Simulation summary

Task: estimate the HSE06+D3(BJ) result for Hf2SeTa2Te [Imma].
Answer: formation energy -0.73 eV/atom

Task: estimate the LDA result for Se4Te3 [C2/m].
Answer: theoretical gap between filled and empty levels 0.000 eV

Q: What does rev-vdW-DF2 give for Cu3Si2 [R-3m]?
A: The density of states within about 0.4 eV of the Fermi level is 0.285 states/eV per atom.

Q: What does r²SCAN give for the (11-20) surface of ZrV3C4 [R-3m] (7.5 Å film)?
A: The work function is 3.72 eV.